Calculated properties

## Al3Ru2 (I4/mmm), +1.12% [100]/[001] shear strain
v2-sregTM results
density of states within about 0.2 eV of the Fermi level: 0.265 states/eV per atom